rev-vdW-DF2 run on transfer of one hydrogen atom from (CH3)2NNH2* to the surface, leaving CH3N(CH2)NH2*, on Mo(110) initially covered with 2.3 EtCp groups/nm², 1.75 nm² cell (remark: this method missed its lab check on clean surfaces' barriers; any barrier to entering the layer is left out) finished: transition-state level on the energy profile, with the gas-phase reactant as zero = -0.12 eV
RPBE//rev-vdW-DF2 run on transfer of one nitrogen atom from N2O* to the surface, leaving NO*, on Ir(111) initially covered with 1.9 EtCp groups/nm², 1.61 nm² cell finished: transition-state level on the energy profile, with the gas-phase reactant as zero = 0.90 eV
rev-vdW-DF2 run on CH3CH2OH* → CH2CH2OH* + H* on Ru(0001) precovered with 2.9 PF3/nm², 1.02 nm² cell (remark: this method missed its lab check on clean surfaces' barriers; any barrier to entering the layer is left out) finished: transition-state level on the energy profile, with the gas-phase reactant as zero = -0.40 eV
r2SCAN+rVV10//rev-vdW-DF2 run on the reaction HI* → H* + I* on Rh(111) precovered with 2.5 Me-amd per nm², 1.57 nm² cell, Me-amd: N,N'-dimethylacetamidinate (remark: the same calculation in rev-vdW-DF2 missed its lab check on clean surfaces' barriers; any barrier to entering the layer is left out; the saddle is mainly another motion than the bond's breaking; the slab's lower magnetic state isn't used) finished: transition-state level on the energy profile, with the gas-phase reactant as zero = -0.88 eV
r2SCAN+rVV10//rev-vdW-DF2 run on the reaction SiH3Cl* → SiH3* + Cl* on Si-terminated tetragonal MoSi2(112) precovered with 8.1 Cl per nm², 1.24 nm² cell (remark: the same calculation in rev-vdW-DF2 missed its lab check on clean surfaces' barriers; the layer has a lower arrangement that the search missed; the surface itself rearranges; may include a further rebuilding of the surface) finished: transition-state level on the energy profile, with the gas-phase reactant as zero = 2.27 eV, coverage-induced shift of the transition-state energy from its clean-surface value, both relative to the gas phase = 2.21 eV